DFT results

Within PET-OMAD-S (machine-learned potential), HfSiC2 (space group P-4m2) is found to have a formation energy of 0.0 eV/atom.
AgAu (space group P3m1) was studied in r2SCAN, where its formation energy equals 0.0 eV/atom. Experiment gives Ag0.5Au0.5 (alloy, Fm-3m) a formation enthalpy of -0.95 kcal/mol, or -0.0412 eV/atom (solid solution).
Within PET-OMat-S (machine-learned potential), ordered Li2Se0.75S0.25 (space group Pm-3m) is found to have a formation energy of -1.3 eV/atom.
Within LDA, PdHg2 (space group P4/mmm) is found to have a formation energy of -0.2 eV/atom.
Within LDA, TiRu2 (space group I4/mcm) (remark: doubtful: it includes the strain energy of another functional's geometry) is found to have a formation energy of 0.1 eV/atom.
Within LDA, HfTaN2 (space group P-6m2) is found to have a formation energy of -2.1 eV/atom.
O3-NaRhO2 was studied in PBE, where its formation energy equals -1.1 eV/atom.
Within PET-OMat-S (machine-learned potential), SnZnS2 (space group P-4m2) is found to have a formation energy of -0.4 eV/atom.